{"compound": "RaSrThSnO6", "space_group": "R3", "method": "r²SCAN+rVV10", "density [g/cm³]": 7.94, "cohesive energy [eV/atom]": 6.13}
{"compound": "scandium(III) oxide", "space_group": "R-3c, rhombohedral", "method": "r²SCAN", "density [g/cm³]": 3.92, "cohesive energy [eV/atom]": 7.14, "experiment": "Sc2O3 (Ia-3): density = 3.864 g/cm³ (powder, given as specific gravity), cohesive energy = 7.07 eV per atom (heats of formation)"}
{"compound": "K2HgSnTe4", "space_group": "I-42m", "method": "r²SCAN+rVV10", "density [g/cm³]": 5.58, "energy above competing phases [meV/atom]": -24, "cohesive energy [eV/atom]": 2.70}
{"compound": "CrBeP4", "space_group": "P2/m, monoclinic", "method": "r²SCAN", "density [g/cm³]": 3.60, "energy above competing phases [meV/atom]": 247, "cohesive energy [eV/atom]": 3.64, "states at Fermi level [per eV per atom]": 0.31}
{"compound": "DySbOSe2", "space_group": "Pmn2_1, orthorhombic", "method": "r²SCAN", "density [g/cm³]": 6.64, "energy above competing phases [meV/atom]": 25}
{"compound": "Nb5Ge3", "space_group": "I4/mcm", "method": "r²SCAN", "density [g/cm³]": 8.50, "energy above competing phases [meV/atom]": 13, "cohesive energy [eV/atom]": 6.02, "states at Fermi level [per eV per atom]": 0.45, "experiment": "density = 8.55 g/cm³ (W5Si3 type, X-ray density)"}
{"compound": "TiPd3", "space_group": "I4/mmm, tetragonal", "method": "r²SCAN", "density [g/cm³]": 10.27, "cohesive energy [eV/atom]": 4.86, "states at Fermi level [per eV per atom]": 0.437}
{"compound": "lithium zirconium nitride", "space_group": "P-3m1, trigonal", "method": "r²SCAN", "density [g/cm³]": 4.38, "energy above competing phases [meV/atom]": -114, "cohesive energy [eV/atom]": 5.00}
{"compound": "BaTl2Bi2S2", "space_group": "R-3m, rhombohedral", "method": "r²SCAN+rVV10", "density [g/cm³]": 7.44, "energy above competing phases [meV/atom]": 22, "cohesive energy [eV/atom]": 3.45}
{"compound": "tetragonal bismuthyl iodide", "space_group": "P4/nmm, tetragonal", "method": "r²SCAN+rVV10", "density [g/cm³]": 7.94, "energy above competing phases [meV/atom]": -45, "cohesive energy [eV/atom]": 3.38, "experiment": "density = 7.92 g/cm³"}
{"compound": "NbMoO5Cl", "space_group": "Cm", "method": "r²SCAN+rVV10", "density [g/cm³]": 4.33, "energy above competing phases [meV/atom]": 68, "cohesive energy [eV/atom]": 5.80}
{"compound": "RhPdGa", "space_group": "Pnma, orthorhombic", "method": "r²SCAN", "density [g/cm³]": 10.93, "energy above competing phases [meV/atom]": 12, "cohesive energy [eV/atom]": 4.68, "states at Fermi level [per eV per atom]": 0.54}
{"compound": "Cr2Se2BrCl", "space_group": "Pmm2, orthorhombic", "method": "r²SCAN+rVV10", "density [g/cm³]": 4.64, "energy above competing phases [meV/atom]": 17, "cohesive energy [eV/atom]": 3.67}
{"compound": "LaH2Se2Cl", "space_group": "P2_1/m, monoclinic", "method": "r²SCAN", "density [g/cm³]": 4.28, "energy above competing phases [meV/atom]": 12, "cohesive energy [eV/atom]": 3.78}
{"compound": "HgZn4Cl6", "space_group": "P-4m2, tetragonal", "method": "r²SCAN", "density [g/cm³]": 3.96, "energy above competing phases [meV/atom]": 84, "cohesive energy [eV/atom]": 2.33, "states at Fermi level [per eV per atom]": 0.08}
{"compound": "LiHfS2", "space_group": "R-3m, rhombohedral", "method": "r²SCAN+rVV10", "density [g/cm³]": 6.09, "energy above competing phases [meV/atom]": 36, "cohesive energy [eV/atom]": 5.32, "states at Fermi level [per eV per atom]": 0.29}
{"compound": "Hg2TeO4", "space_group": "C2/c, monoclinic", "method": "r²SCAN+rVV10", "density [g/cm³]": 9.41, "cohesive energy [eV/atom]": 2.94, "states at Fermi level [per eV per atom]": 0.06}
{"compound": "CaTi2N2", "space_group": "I4/mmm, tetragonal", "method": "r²SCAN", "density [g/cm³]": 3.89, "energy above competing phases [meV/atom]": 653, "cohesive energy [eV/atom]": 5.11, "states at Fermi level [per eV per atom]": 0.51}
{"compound": "Ca3AgAl5", "space_group": "P-3m1, trigonal", "method": "PBEsol", "density [g/cm³]": 3.23, "states at Fermi level [per eV per atom]": 0.47}
{"compound": "Zr2CN", "space_group": "P4/mmm, tetragonal", "method": "r²SCAN+rVV10", "density [g/cm³]": 6.92, "energy above competing phases [meV/atom]": -3, "cohesive energy [eV/atom]": 7.68, "states at Fermi level [per eV per atom]": 0.23}
{"compound": "SrCu", "space_group": "P6_3/mmc, hexagonal", "method": "vdW-DF-cx", "density [g/cm³]": 4.18, "energy above competing phases [meV/atom]": -27, "states at Fermi level [per eV per atom]": 0.57}
{"compound": "diantimony trioxide", "space_group": "Pnma, orthorhombic", "method": "r²SCAN+rVV10", "density [g/cm³]": 5.61, "cohesive energy [eV/atom]": 4.26, "experiment": "Sb2O3 (phase not stated): density = 5.67 g/cm³ (powder, white pigment, printed as relative density), cohesive energy = 4.14 eV per atom (heats of formation)"}
{"compound": "Li6HgBi", "space_group": "R-3m, rhombohedral", "method": "r²SCAN+rVV10", "density [g/cm³]": 5.26, "energy above competing phases [meV/atom]": 24, "cohesive energy [eV/atom]": 2.05, "states at Fermi level [per eV per atom]": 0.27}
{"compound": "Sr2CaAl3", "space_group": "R-3m, rhombohedral", "method": "r²SCAN", "density [g/cm³]": 2.89, "energy above competing phases [meV/atom]": 160, "cohesive energy [eV/atom]": 2.85, "states at Fermi level [per eV per atom]": 0.71}